CuTiO2 (space group C2/m) by r2SCAN+U -> ΔHf -2.4 eV/atom